Simulation summary

With LDA (VWN), we obtain for Nb1 Se3 Te1 W1 (P3m1, #156) (+3% (0001) biaxial strain) an average DOS within approximately ±0.2 eV of the Fermi level of 0.520 states/eV per atom.